First-principles data

HfZrPd₂Cu₂Al₂ (P4̄m2), point defect Zn_Al (site 1 of 2), site fraction 1/8 by PET-MAD-S 1.6 (machine-learned potential) → substitutional energy 0.67 eV
In₅Al₃As₂Sb₆ (Pm), point defect Se_As (next to 3 Al and 1 In), site fraction 1/4 by DFT-LDA (remark: doubtful) → substitutional energy -0.03 eV
WSi₂C₃ (P3m1), point defect N_C (next to 4 Si), site fraction 1/12 by r2SCAN meta-GGA → substitutional energy -1.39 eV
WZn₆ (Fm3̄m), point defect Ag_Zn, site fraction 1/24 by HSE06 hybrid DFT → substitutional energy 1.27 eV